O vacancy with 2 H atoms added near the interface between Al2O3 and Al0.25Ga0.75N(0001), interface 1, Al0.25Ga0.75N (0001) (Ga face)/amorphous Al2O3, d = 0.8 Å into the Al2O3 by HSE06 hybrid DFT (remark: one site in one model; a nearby site is lower; a lower state of another sort isn't counted; a lower structure may be missing; the passivant doesn't stay bonded at the defect; includes a wider rearrangement of the stack; its depth differs with its charge; not checked against measurements) -> binding energy (positive if bound) relative to 2 separate atoms of interstitial H 4.8 Å into the amorphous Al2O3 (Fermi level at the VBM of Al0.25Ga0.75N) -1.74 eV